Q: What does r²SCAN give for orthorhombic Pt7RhLa2P (Amm2)?
A: The states at Fermi level with spin-orbit coupling is 0.45 per eV per atom and the cohesive energy with spin-orbit coupling is 5.71 eV/atom.

Q: What does r²SCAN+rVV10 give for monoclinic UHg3Se2F6 (C2/m)?
A: The nearest neighbours (U–F) is 2.08 Å and the nearest neighbours (Hg–Se) is 2.49 Å.

Q: What does r²SCAN+U give for double perovskite CoSr2TeO6?
A: The quadrupole coupling size (Co) is 88.5 MHz, the highest NQR line (Co) is 18.9 MHz, the field gradient Vzz (Te) is 0.34 ×10²¹ V/m² and the field gradient's asymmetry (Te) is 0.22.

Q: What does HSE06 give for Ag2AlF5 (Cmcm)?
A: The computed band gap is 3.4 eV.

Q: What does r²SCAN+rVV10 shifted to the HSE06 gap give for triclinic C12H20CuN10O6 (P-1)?
A: The refractive index at long wavelengths is 1.69, the electronic permittivity is 2.86, the refractive index at 589 nm is 1.72, the birefringence at long wavelengths is 0.338, the birefringence at 589 nm is 0.361 and the Abbe number is 39.

Task: estimate the r²SCAN+U result for monoclinic UKCl5 (C2/c).
Answer: nearest neighbours (U–Cl) 2.57 Å and nearest neighbours (K–Cl) 3.14 Å

Task: estimate the r²SCAN shifted to the HSE06 gap result for tetragonal calcium borohydride (Ca(BH4)2) (P42/m).
Answer: refractive index at 589 nm (across c) 1.67 and refractive index at 589 nm (along c) 1.68

Task: estimate the r²SCAN result for hexagonal Sn2In3Rh6B2 (P-62m).
Answer: volume 16 Å³/atom